Calculated properties

With r²SCAN+D3(BJ), we obtain for triclinic C$_2$H$_6$N$_{10}$S$_2$ (P$\bar{1}$) ((001) plane strained biaxially by +1%) a strain-induced change in total energy of 0.308 meV/atom and an average in-plane stress (σ$_{xx}$ + σ$_{yy}$)/2 (tensile > 0) of 0.490 GPa.
Calculations on MgCd2Hg2Te5 (I-4m2) (+1% uniaxial strain along [001]) with r2SCAN meta-GGA yield a strain-induced change in total energy of 0.230 meV/atom and a uniaxial stress σ (positive in tension) of 0.229 GPa.
With MACE-MPA-0 (machine-learned potential), we obtain for NbW2Mo8 (C2/m) (-1.2% biaxial strain in the (001) plane) a strain-induced change in total energy of 6.048 meV/atom and an average in-plane stress (σ$_{xx}$ + σ$_{yy}$)/2 (tensile > 0) of -5.164 GPa.
Calculations on rhombohedral Tl$_4$CdP$_4$Se (R3m) ([1$\bar{1}$00] axis strained by +3.6%, remaining dimensions unchanged) with BEEF-vdW yield a strain-induced change in total energy of 8.043 meV/atom and a uniaxial stress σ (positive in tension) of 2.421 GPa.